Simulation summary

| Crystal | Space group | Case | Functional | Remark | Mean defect-induced phonon scattering rate at 2 THz [ns⁻¹] | Mean defect-induced phonon scattering rate at 3 THz [ns⁻¹] | Mean defect-induced phonon scattering rate at 4 THz [ns⁻¹] | Mean defect-induced phonon scattering rate at 6 THz [ns⁻¹] | Mean defect-induced phonon scattering rate at 8 THz [ns⁻¹] | Mean defect-induced phonon scattering rate at 12 THz [ns⁻¹] |
|---|---|---|---|---|---|---|---|---|---|---|
| 4H-SiC | P63mc | Pb on Si's site, 4H polytype, hexagonal (h) Si site, neutral, 1e20 defects/cm³ | PBEsol (partly with r²SCAN force constants) + T-matrix and Boltzmann transport | the same calculation in r2SCAN missed its lab check; from a small supercell, whose images affect the defect strongly | 9.0 | 560 | 240 | 62 | 65 | 70 |